{"formula": "sample of ZnO grown at 1300 °C (anion share 1) with 10^16.65 Li and 10^16 Bi dopant atoms per cubic centimeter", "xc": "VASP (PBEsol)", "position of the Fermi level at 300 K [eV]": 0.208, "log10 concentration at the solubility limit (at./cm³)": 21.48, "supersaturation expressed as a chemical potential difference [eV]": -0.359}
{"formula": "GaN with Mg impurities at 10^18 cm⁻³, grown at 900 °C under conditions corresponding to 1 on a scale from anion-poor (0) to anion-rich (1)", "xc": "Our DFT code (r2SCAN)", "position of the Fermi level at 300 K [eV]": 0.171}
{"formula": "aluminum-doped GeO2 with a dopant concentration of 10^15.2 cm⁻³, annealed at 750 °C after growth at 950 °C, an anion share of 1 and a hydrogen partial pressure of 10^−1 bar", "xc": "VASP (PBEsol)", "remark": "hydrogen from H2 or its compound with the anion, whichever gives it the lower chemical potential", "position of the Fermi level at 300 K [eV]": 0.263, "acceptor ionization energy [eV]": 0.112, "supersaturation expressed as a chemical potential difference [eV]": -2.10}
{"formula": "ZnO, doped with 10^15 cm⁻³ Ag, grown at 500 °C with anion share 1 and 10^−1 bar of hydrogen, annealed at 500 °C", "xc": "VASP (PBEsol with hybrid band edges)", "remark": "hydrogen from H2 or its compound with the anion, whichever gives it the lower chemical potential", "position of the Fermi level at 300 K [eV]": 1.70, "acceptor ionization energy [eV]": 1.80, "decimal logarithm of the compensation charge density in cm⁻³": 12.76, "log10 concentration at the solubility limit (at./cm³)": 14.12, "supersaturation expressed as a chemical potential difference [eV]": 0.137}
{"formula": "AlN–GaN alloy (40% GaN) doped with Mg to 10^16 cm⁻³ and grown at 1400 °C at anion share 1", "xc": "Our DFT code (r2SCAN)", "position of the Fermi level at 300 K [eV]": 0.268}
{"formula": "GaN with 29% AlN, doped with 10^16.5 cm⁻³ Mg, grown at 1000 °C with anion share 1 and 10^0 bar of hydrogen, annealed at 900 °C", "xc": "Our DFT code (r2SCAN)", "remark": "hydrogen from H2 or its compound with the anion, whichever gives it the lower chemical potential", "position of the Fermi level at 300 K [eV]": 0.239}
{"formula": "Mg/In co-doped cubic GaN (10^17.3 cm⁻³ Mg, 10^19 cm⁻³ In) annealed at 850 °C after growth at 1400 °C, anion share 1 and a hydrogen pressure of 10^0 bar", "xc": "Our DFT code (r2SCAN)", "remark": "hydrogen from H2 or its compound with the anion, whichever gives it the lower chemical potential", "position of the Fermi level at 300 K [eV]": 0.169, "acceptor ionization energy [eV]": 0.127}
{"formula": "GeO2–SnO2 alloy (5% SnO2) doped with Ga to 10^18.3 cm⁻³ and grown at 700 °C at anion share 0", "xc": "VASP (PBEsol)", "position of the Fermi level at 300 K [eV]": 0.187, "acceptor ionization energy [eV]": 0.114, "decimal logarithm of the compensation charge density in cm⁻³": 17.99, "log10 concentration at the solubility limit (at./cm³)": 16.47, "supersaturation expressed as a chemical potential difference [eV]": 0.354}